Calculated properties

Within HISS, Mo_Hf in m-HfO2 (net spin moment: 1 μB for charge -3, 0 μB for charge -4, metastable defect configuration for charge -3) (remark: one charge is never the lowest (negative U); the host also self-traps holes; such values missed their lab check) is found to have a luminescence band width at 0 K for capture of a hole by the defect with charge -4 of 0.49 eV.